Ti2ZrMoC4 [C2/m], -0.5% biaxial strain in the (001) plane; LDA; volume 10 Å³ per atom
AgHg2GaO4 [P2/m]; mBJ; calculated smallest direct gap 0.551 eV
tin bismuth fluoride SnBiF [P3m1, trigonal]; optB88-vdW; density of states within about 0.2 eV of the Fermi level 0.651 states/eV per atom
AlB₃N₃P [P3m1, trigonal], pressure: 1 GPa; PBE+D3(BJ); volume 8 Å³ per atom